{"formula": "dissociation step *Ti(CH3)Cl3 → *TiCl3 + *CH3 on the (0001) facet of Ti5Si3 terminated by both Si and Ti", "xc": "rev-vdW-DF2", "remark": "a stray imaginary mode, so a lower structure may lie near; the program warned about an electronic state; it probably has a faster way to split", "r(Ti···C) of the scissile bond in the transition structure [angstrom]": 2.82, "transition-state imaginary-mode wavenumber with immobile slab atoms, sign dropped [1/cm]": 121, "transition-state net Bader charge of the adsorbate [e]": -1.16, "ZPE difference between transition state and initial state [eV]": -0.08}